compound & symmetry & system & theory & remark & result \\
\hline
copper dialuminide & No. 140 & silicon-for-copper substitution & RPBE & not checked against measurements & defect formation energy relative to the lowest-energy Si site at the Cu-rich limit where a native defect becomes spontaneous 0.78 eV; defect formation energy relative to the lowest-energy Si site at the Al-rich limit where a native defect becomes spontaneous 0.00 eV; defect formation energy relative to the lowest-energy Si site, with chemical potentials halfway between their extremes 0.22 eV \\
nickel monoaluminide & No. 221 & silicon-for-aluminum substitution & DFT (PBEsol) & not checked against measurements & defect formation energy relative to the lowest-energy Si site at the Ni-rich limit where a native defect becomes spontaneous 0.00 eV; defect formation energy relative to the lowest-energy Si site at the Al-rich limit where a native defect becomes spontaneous 0.00 eV; defect formation energy relative to the lowest-energy Si site, with chemical potentials halfway between their extremes 0.00 eV \\
AlCu & No. 12 & silicon-for-aluminum substitution, the 4i Al site whose nearest neighbor is Cu at 2.43 Å, cell with β = 125° & DFT (r2SCAN) & not checked against measurements & defect formation energy relative to the lowest-energy Si site at the Cu-rich limit where a native defect becomes spontaneous 0.11 eV; defect formation energy relative to the lowest-energy Si site at the Al-rich limit where a native defect becomes spontaneous 0.29 eV; defect formation energy relative to the lowest-energy Si site, with chemical potentials halfway between their extremes 0.11 eV \\
scandium trialuminide & No. 221 & silicon-for-scandium substitution & DFT (r2SCAN) & not checked against measurements & defect formation energy relative to the lowest-energy Si site at the Al-rich limit where a native defect becomes spontaneous 0.53 eV; defect formation energy relative to the lowest-energy Si site at the Sc-rich limit where a native defect becomes spontaneous 3.99 eV; defect formation energy relative to the lowest-energy Si site, with chemical potentials halfway between their extremes 2.26 eV \\
Al$_{3}$Ni$_{2}$ & No. 164 & silicon interstitial & DFT (PBEsol) & not checked against measurements & defect formation energy relative to the lowest-energy Si site at the Ni-rich limit where a native defect becomes spontaneous 1.55 eV; defect formation energy relative to the lowest-energy Si site at the Al-rich limit where a native defect becomes spontaneous 0.97 eV; defect formation energy relative to the lowest-energy Si site, with chemical potentials halfway between their extremes 1.25 eV \\
niobium trialuminide & No. 139 & silicon-for-niobium substitution, D022 structure & RPBE & not checked against measurements & defect formation energy relative to the lowest-energy Si site at the Al-rich limit where a native defect becomes spontaneous 0.90 eV; defect formation energy relative to the lowest-energy Si site at the Nb-rich limit where a native defect becomes spontaneous 4.72 eV; defect formation energy relative to the lowest-energy Si site, with chemical potentials halfway between their extremes 2.81 eV \\
Mo3Al & Pm-3n & Si on Mo's site & RPBE & not checked against measurements & defect formation energy relative to the lowest-energy Si site at the Mo-rich limit where a native defect becomes spontaneous 3.08 eV; defect formation energy relative to the lowest-energy Si site at the Al-rich limit where a native defect becomes spontaneous 0.57 eV; defect formation energy relative to the lowest-energy Si site, with chemical potentials halfway between their extremes 1.82 eV \\
zirconium trialuminide & No. 139 & silicon-for-aluminum substitution, the 4c Al site, D023 structure & RPBE & not checked against measurements & defect formation energy relative to the lowest-energy Si site at the Al-rich limit where a native defect becomes spontaneous 0.06 eV; defect formation energy relative to the lowest-energy Si site at the Zr-rich limit where a native defect becomes spontaneous 0.06 eV; defect formation energy relative to the lowest-energy Si site, with chemical potentials halfway between their extremes 0.06 eV \\